First-principles data

* Al–Hf–O glass (25 at.% Al, 12.5 at.% Hf and 62.5 at.% O), cobalt in an interstitial position (Co_i): HSE06 (remark: this method missed its lab check; a learned potential made the glass) standard deviation over sites of the vertical level above valence band (charge +4 to +3) 0.48 eV, standard deviation over sites of the vertical level above valence band (charge +3 to +2) 0.39 eV, standard deviation over sites of the vertical level above valence band (charge +2 to +1) 0.55 eV, standard deviation over sites of the vertical level above valence band (charge +1 to +2) 0.53 eV, standard deviation over sites of the vertical level above valence band (charge 0 to +1) 0.31 eV